Compound, Symmetry, Method, Result
Ru4La2Ge3P, P4mm, r2SCAN meta-GGA, "plasma frequency 3.68 eV; square root of the mean-square Fermi velocity 4.93 ×10⁵ m/s; ρλ 19.0 ×10⁻¹⁶ Ω m²; plasma frequency along the direction where it is lowest 3.11 eV; ω_p,max 4.61 eV; figure of merit ρλ along the optimal transport axis 13.6 ×10⁻¹⁶ Ω m²"
Ba2CuAgSb2, P-6m2, r²SCAN+rVV10, m_e* 0.47 m0
Ca2Au2In3Ga, Cm, r2SCAN meta-GGA, elastic constant C46 -0.2 GPa
C8H9NO5S, P-1, r²SCAN+rVV10, rigidity modulus 6.4 GPa; Young's modulus 16.7 GPa; Poisson's ratio ν 0.32; density 1.70 g cm⁻³; bulk modulus under hydrostatic loading 14.2 GPa; universal anisotropy index A^U 4.4
MgAgGa4, F-43m, r2SCAN meta-GGA, 450 nm reflectance 83 %; 550 nm reflectance 74 %; 633 nm reflectance 85 %; 650 nm reflectance 86 %
AgBaGe2, Cmcm, r2SCAN meta-GGA, volume-normalised absorption cross-section of a small spherical particle in water over 400–700 nm 17 μm²/μm³; volume-normalised absorption cross-section of a small spherical particle in water over 700–1350 nm 5.7 μm²/μm³
Sn2Pt, P21/c, r2SCAN meta-GGA, spectral position of the reflectivity minimum 610 nm; reflectance R(λ_dip) 48 %
PtRhMgSc, F-43m, r2SCAN meta-GGA, formation energy -1.01 eV atom⁻¹